formula & space group & system & theory & remark & result \\
\hline
a-InGaZnO$_{4}$ at a low density of 4.75 g/cm³ & - & O vacancy (charge +1; the missing O was bonded to 3 In and 1 Ga; nearest metals In at 2.3 Å, Ga at 2.3 Å, In at 2.4 Å, In at 2.5 Å and In at 3.6 Å) & LAK on r2SCAN geometries & not checked against measurements; a learned potential made the glass; this form is never the stable one in HSE06 & standard deviation σ of the entire In, Ga and H hyperfine pattern in ESR 265.1 mT; rms EPR linewidth ΔB$_{rms}$ (whole pattern, In, Ga and H hyperfine structure, top-contributing nucleus left out) 100.6 mT; spin participation number divided by the number of atoms in the cell (N ≈ 170) 0.059 \\
Mo(CO)6 adsorbed on an amorphous Si3N4 surface carrying 4.3 NH2 and 4.3 NH groups per nm² & - & not dissociated, surface concentration 0.86E14 cm-2 & RPA@PBEsol//r2SCAN+rVV10 & not checked against measurements; one small patch, and a learned potential made the glass; the surface is metastable, as it has a lower form; at best metastable, as a reacted form is lower in r2SCAN+rVV10 & ΔE$_{ads}$ (negative means binding) -0.41 eV \\
amorphous SiO$_{2}$ surface with an OH density of 4.1 nm⁻² & - & reaction [C4H7O2]* + HfCp(NMe2)3 → NMe2* + [C4H7O2]Hf(C5H5)(NMe2)2 (HfCp(NMe2)3 = (cyclopentadienyl)tris(dimethylamido)hafnium) at a full inhibitor layer of butanoic acid (bound by nPrCOOH + OH* → C4H7O2* + H2O; 3.4 per nm²), less one molecule per cell,, A = 1.45 nm² per cell & optB88-vdW//r2SCAN+rVV10 & not checked against measurements; a higher saddle may lie on the way; an unconfirmed saddle; one patch of a glass that a learned potential made; the slab has a lower form & saddle-point energy relative to the isolated reactants 0.24 eV; activation energy E$_{a}$ referenced to the adsorbed state 1.79 eV \\
bare Si(100), with buckled dimers (p(2×2)) & - & surface Si atom (bonded to 3 Si, and to C of the adsorbate; 0.4 Å below the adsorbate-free surface's top heavy atom; one of 2 alike) beside intact adsorbed C2H2, coverage 0.85 per nm² & r2SCAN on r2SCAN+rVV10 geometries & - & initial-state Bader charge of Si (no core hole) 0.67 e; Bader charge of Si with the core hole (hole charge included) -0.69 e; spread of the Si 2p3/2 initial-state shifts across like atoms (highest minus lowest) 0.24 eV \\
monoclinic HfO2 & P21/c & F on O's site next to interstitial H, charge -2, on the O site with 4 Hf at 2.14 to 2.25 Å, atom: Hf with 1 H at 2.02 Å, 6 O at 2.06 to 2.33 Å and 1 F at 2.31 Å, 2.0 Å from the defect & HSE06 ΔSCF on r2SCAN geometries & such values missed their lab check, which had only other elements; the frozen core may make Hf's shifts 10 to 20% too large & Hf 4f XPS chemical shift relative to the defect-free host -1.52 eV \\
clean Ru(0001) & - & reaction MoO2Cl2 → MoO2Cl* + Cl* at a full inhibitor layer of 3-hexyne (bound by hexyne → C6H9* + ½ H2; 3.2 per nm²), less one molecule per cell,, A = 1.57 nm² per cell & r2SCAN+rVV10 & not checked against measurements; the top may be a constrained point on the way into the layer & saddle-point energy relative to the isolated reactants -0.67 eV \\
Mo(CH3C(CH2)(CH3)N)((CH3)3CN) adsorbed on Mo(111) & - & - & optB88-vdW//rev-vdW-DF2 & the same calculation in rev-vdW-DF2 missed its lab check & ΔE$_{f}$ [Mo(s), CH$_{4}$(g), NH$_{3}$(g), H$_{2}$(g) reference] 2.37 eV \\
a-InZnO (In:Zn = 1:3) & - & In atom (neighbours O at 2.12, 2.12, 2.15 and 2.36 Å; nearest metal Zn at 2.91 Å; 1.93 Å from the defect) with the most spin in its sphere at an O vacancy (charge +1; the missing O was bonded to 1 In and 3 Zn; nearest metals In at 1.9 Å, Zn at 2.0 Å, Zn at 2.1 Å, Zn at 2.3 Å and Zn at 3.4 Å) & HSE06 on r2SCAN geometries & a learned potential made the glass; it may ionize in a larger cell; this form is never the stable one in HSE06 & atomic s spin population ρ$_{s}$ in the PAW sphere 0.122 electrons; p component of the local spin magnetization in the PAW sphere 0.074 electrons; d component of the site-projected spin magnetisation (PAW sphere) 0.005 electrons \\